DFT results

Task: estimate the hybrid DFT (HSE06) result for Co1 Ru1 V2 [P4/mmm].
Answer: N(E) within ~0.4 eV of EF 0.477 states/eV per atom, spin polarisation near the Fermi level 71.12 % and maximum atom-resolved spin moment 1.801 μB

Task: estimate the BEEF-vdW result for Sc2Rh4TlAl [P4/mmm].
Answer: N(E) within ~0.4 eV of EF 0.331 states/eV per atom

Q: What does hybrid DFT (HSE06) give for Pt1 Ta1(0 0 1) [Pmma] (14.9 Å slab)?
A: The computed E_gap is 0.00 eV.
Experimentally, bulk Pt1 Ta1 (phase not stated) has a band gap of 0 eV (a metal, no gap).

Q: What does HSEsol give for monoclinic ZnWO4?
A: The computed max. energy gap near EF is 4.465 eV and the computed HOMO-LUMO energy gap ΔEHL is 4.465 eV.

Task: estimate the PET-OMat-S (machine-learned potential) result for Pt_Ni (site 1 of 2) in Co2 Hf3 Ni4 Si6 [C2/m] (substitution level 1/12).
Answer: substitutional energy -0.10 eV

Q: What does DFT (r2SCAN) give for Co2 Ni7 [P-31m]?
A: The formation enthalpy is -0.01 eV/atom.

Task: estimate the DFT-PBEsol result for Li substituting for Ag in PtAgCu2 [P4/mmm] (1 in 8).
Answer: substitutional energy -0.40 eV

Task: estimate the r2SCAN+SOC result for neutral V_In in In1 Ru3 Ta2 [P4/mmm] (relative to the pure elements, supercell of 24 atoms).
Answer: E_form 1.17 eV

Q: What does WC give for Ti3 W4(0001) [R-3m] (6.3 Å slab) (remark: doubtful: it includes the strain energy of another functional's geometry)?
A: The surface energy γ is 3.62 J/m2.

Q: What does HSE06+D3(BJ) give for a 2D form of S1 Se3 Sn1 V1 [Pm] (1 layer thick)?
A: The net magnetic moment μ is 0.17 μB per atom.

Q: What does rev-vdW-DF2 give for Y_Mg in MgSiO3 ilmenite (substitution level 1/8)?
A: The net spin magnetization integrated over the cell is 0.924 μB and the maximum atom-resolved spin moment is 0.509 μB.

Q: What does rVV10 give for a 2D form of Cd1 S3 Sn2 [Imm2] (2L)?
A: The electron affinity is 4.03 eV.

Q: What does DFT (r2SCAN) give for the (110) surface of Mn2NiAl3 [P4/mmm] (3.9 Å film)?
A: The surface energy γ is 1.69 J/m2.

Task: estimate the DFT (LDA) result for the (10-11) surface of MnFe6Ge6 [P6/mmm] (11.3 Å film).
Answer: vacuum work function 4.73 eV

Q: What does r2SCAN+D3(BJ)-ATM give for a sheet of WMoS2Te2 [P2/m] (3 layers) (remark: doubtful)?
A: The ionization potential (IP) is 3.83 eV.

Task: estimate the DFT (LDA) result for Pb_Ge in Ca1 Ge2 Mn1 O7 [C2] (substitution level 1/6).
Answer: net spin magnetization integrated over the cell 9 μB and maximum atom-resolved spin moment 2.614 μB

Q: What does DFT-PBEsol give for Ge substituting for Al (4-fold site) in La2Ag4ZnAl3 [C222] (1 in 9)?
A: The N(E) within ~0.4 eV of EF is 0.626 states/eV per atom.

Q: What does PBEsol+DMFT give for Mn_Li (3-fold site) in Li2 O6 Te1 Ti1 [R3] (substitution level 1/8)?
A: The max. long-lived d moment (PM state) is 4.815 μB and the largest instantaneous d-shell magnetic moment is 4.833 μB.

Q: What does DFT (r2SCAN) give for As2 Bi1 Lu3 Sb1 Y1 [Pm]?
A: The avg. distance from Lu to its 6 NNs is 2.966 Å and the avg. distance from Y to its 6 NNs is 2.998 Å.

Task: estimate the hybrid DFT (HSE06) result for As2 In3 Sb1(1 1 0) [Cmc21] (13.0 Å slab).
Answer: computed E_gap 1.22 eV

Task: estimate the hybrid DFT (HSE06) result for As1 In2 N1(1 1 0) [Pmc21] (16.9 Å slab).
Answer: electron affinity 4.70 eV

Task: estimate the DFT (LDA) result for the (001) surface of wolframite InTaO4 [P2/c] (10.3 Å film).
Answer: electron affinity 4.40 eV

Task: estimate the PBEsol+D3(BJ) result for the (110) surface of PbSbO2I [P21/m] (11.0 Å film).
Answer: electron affinity 3.58 eV

Q: What does MEAM (force field) give for Cu1 Zr8 [I4/mmm]?
A: The G_VRH is 37.51 GPa, the isotropic Young's modulus in the Voigt–Reuss–Hill (VRH) scheme is 99.64 GPa, the elastic constant C11 is 161.8 GPa, the elastic constant C12 is 49.73 GPa, the elastic constant C13 is 79.50 GPa and the elastic constant C33 is 129.0 GPa.

Task: estimate the PET-OMat-S (machine-learned potential) result for the (100) surface of Pt4Pd3Sb [I4/mmm] (9.9 Å film).
Answer: surface energy γ 1.42 J/m2

Task: estimate the DFT-PBEsol result for a thin (100)-oriented layer of Co1 La1 Ni1 P2 (≈8-Å-thick layer).
Answer: N(E) within ~0.2 eV of EF 0.632 states/eV per atom and maximum atom-resolved spin moment 0.000 μB

Task: estimate the hybrid DFT (HSE06) result for Sb_Ga in TlSe-type In0.5Ga0.5Te (substitution level 1/8).
Answer: computed max. energy gap near EF 0.266 eV and computed HOMO-LUMO energy gap ΔEHL 0.266 eV

Q: What does HSE12s give for In1 Ir1 Mg1 Zr1 [F-43m]?
A: The computed smallest valence-to-conduction band gap at the same k-point is 1.763 eV.

Q: What does DFT (r2SCAN) give for a thin (11-20)-oriented layer of S1 Sc2 Si1 (approximately 7 Å thick, {110} in cubic notation, with indium replacing the outermost scandium) (remark: doubtful)?
A: The vacuum work function is 4.16 eV.

Task: estimate the DFT (r2SCAN) result for neutral V_As (site 4 of 4) in Al3 As4 In3 Sb2 [Cm] (cell size N_atoms = 36).
Answer: mean outward NN displacement Δr around the defect -0.231 Å and maximum host-atom displacement 1.005 Å

Q: What does r2SCAN+D3(BJ) give for Nb5 P1 Si2 [Fmmm]?
A: The N(E) within ~0.4 eV of EF is 0.479 states/eV per atom.

Task: estimate the DFT-PBEsol result for In3 Ru1(1 0 0) [Pnma] (10.9 Å slab).
Answer: vacuum work function 4.31 eV